## Ni2KCsF6 (space group No. 123)
r2SCAN+U results
formation energy from the elements: -2.6 eV/atom